MoReSe$_{4}$ in Pmmn, no. 59, two-dimensional crystal, 4L by r²SCAN+D3(BJ) => density of states within about 0.2 eV of the Fermi level 0.457 states/eV per atom
ordered Mg$_{1.5}$Zn$_{4.5}$Al (010) surface in Immm, no. 71, 9.5-Å-thick slab by DFT (PBEsol) (remark: doubtful) => density of states within about 0.2 eV of the Fermi level 0.333 states/eV per atom